NiSi (space group Pnma), dissolved Be, rich limits set by the pure elements or spontaneous vacancies, ignoring other compounds
functional: r²SCAN
remark: this method missed its lab check
equilibrium activation energy of diffusion by Si vacancies, from its most stable site (Ni-rich): 1.75 eV
equilibrium activation energy of diffusion by Si vacancies, from its most stable site (Si-rich): 2.69 eV